First-principles data

[r²SCAN with HSE06 band edges] monteponite (cadmium oxide), Ag_Cd, in the growth that favours it most (remark: further charges may be stable): charge-state +1 formation energy (E_F at the VB maximum) = 0.27 eV
[r²SCAN+rVV10 with HSE06 band edges] Mg₂TeSe [No. 8], V_Se, site 2a at 0.93 0 0.29, in the growth that favours it most (remark: further charges may be stable): formation energy for E_F in the middle of the band gap = 1.61 eV
[r²SCAN+rVV10] C4H12CaO10 [P-1], (010) surface, ending in H over H and H, from the bulk band edges: ionization potential = 5.7 eV
[r²SCAN+rVV10] C18H30CdN4O6S2 [P-1], (110) surface, ending in H (out of C3H) over H, H (out of CNH), C (out of CH), H, half a plane of H, H (out of CH), CN (out of CNH), CH, 2 H, OH3, 3 C (out of C3H) and C, from the bulk band edges: electron affinity (EA) = 2.2 eV
[r²SCAN] V₃B₂ [No. 127], isolated Si solute atom (remark: it replaces B): heat of solution ΔH_sol at the solubility limit = 1.38 eV, volume difference relative to the pure host = 8.3 Å³ per solute atom
[r²SCAN+U] Ca₃NiMnO₆(112̄0) surface [No. 167], 2 Ca termination above 2 O, from the bulk band edges: ionization potential = 4.2 eV
[DD-RSH-CAM] La₄Zr₃O₁₂ [No. 1], V_O, site 1a at 0.66 0.49 0.18: (2+/+) double donor level above the valence band = 4.88 eV, (2+/+) double donor level below the conduction band = 1.69 eV, (+/0) donor level above the valence band = 5.23 eV, (+/0) donor level below the conduction band = 1.34 eV, (0/-) acceptor level above the valence band = 5.49 eV, (0/-) acceptor level below the conduction band = 1.08 eV
[r²SCAN] Ti₄CrSi₃(1 0 0) surface [No. 140], Ti termination above Si: average surface stress (f_xx + f_yy)/2 (positive in tension) = 1.9 N/m